Computed values

Ga2S2Se2Zn (C2, #5)
functional: DFT (r2SCAN)
CBM effective mass: 0.19 m₀

Cs2K2Te4Ti (C222, #21)
functional: DFT (r2SCAN)
remark: doubtful
CBM effective mass: 6.20 m₀

PS2SeTeTl (P1, #1)
functional: SCAN+rVV10
remark: doubtful
CBM effective mass: 0.28 m₀

HgMgC4N4S4 (I-4)
functional: hybrid DFT (HSE06)
CBM effective mass: 1.76 m₀